First-principles data

GGA-PBE predicts that a neutral silver vacancy in Al2CuAgO4 [P-6m2, #187] (32-atom cell) has an average outward movement of the atoms coordinating the defect site of 0.047 Å and a maximum host-atom displacement of 0.050 Å.
GGA-PBE gives a neutral aluminum vacancy (next to 11 Al and 1 Cu) in Al6Cu [C2/m, #12] (28-atom cell) an average outward movement of the atoms coordinating the defect site of -0.051 Å and a maximum host-atom displacement of 0.128 Å.
GGA-PBEsol predicts that neutral tin on the germanium site (site 1 of 3) in SnGe3Si2N8 [Pm, #6] (42-atom cell) has an average outward movement of the atoms coordinating the defect site of 0.148 Å and a maximum host-atom displacement of 0.296 Å.
DFT-LDA predicts that a neutral Nb vacancy in Ti2NbN3 [P-1] (24-atom cell) has an average outward movement of the atoms coordinating the defect site of 0.024 Å and a maximum host-atom displacement of 0.110 Å.
DFT-LDA predicts that a neutral Nb vacancy in TiTaNbC3 [Cm] (under +0.75% of biaxial strain in the (10-10) plane, 24-atom cell) has an average outward movement of the atoms coordinating the defect site of 0.042 Å and a maximum host-atom displacement of 0.060 Å.
GGA-PBE gives a neutral antimony vacancy in marcasite-type ruthenium diantimonide [Pnnm, #58] (24-atom cell) an average outward movement of the atoms coordinating the defect site of 0.080 Å and a maximum host-atom displacement of 0.305 Å.
GGA-PBE gives neutral silicon on the germanium site in GeSi4 [R-3m, #166] (30-atom cell) an average outward movement of the atoms coordinating the defect site of -0.043 Å and a maximum host-atom displacement of 0.045 Å.
GGA-PBEsol gives a neutral O vacancy (next to 1 Ti) in tetragonal PbTiO3 [P4mm] (30-atom cell) an average outward movement of the atoms coordinating the defect site of 0.409 Å and a maximum host-atom displacement of 0.541 Å.